Computed values

| Formula | System | Functional | Remark | Result |
|---|---|---|---|---|
| clean (111) facet of Cu2O | ordered monolayer of the thiol C10H5F17S (R-SH → RS* + H*, R = 1H,1H,2H,2H-perfluorodecyl, H* on a surface anion), 1-molecule cell, 1.61 molecules/nm² | rev-vdW-DF2 | a non-stoichiometric surface may be more stable; includes a rearrangement of the surface | gauche defect count of the molecular tails 0 per cell; avg. no. of bonds to substrate 2 per molecule; mean bonding distance between sulfur in the molecule and copper in the surface 2.17 Å |
| the reaction SiBr4* → SiBr3* + Br* on Si-terminated C49-TiSi2(021) (axes a < c < b) | - | harmonic transition-state theory on optB88-vdW//rev-vdW-DF2 | the same calculation in rev-vdW-DF2 missed its lab check on barriers | log10 k_fwd (s⁻¹) at 200 °C 10.8; log10 k_fwd (s⁻¹) at 300 °C 11.2; log10 k_fwd (s⁻¹) at 400 °C 11.5; log10 of the reverse reaction rate per site in s⁻¹ at unit coverages and 300 °C -0.7; log10 of the reactive uptake coefficient per gas-surface collision at T = 300 °C -0.9 |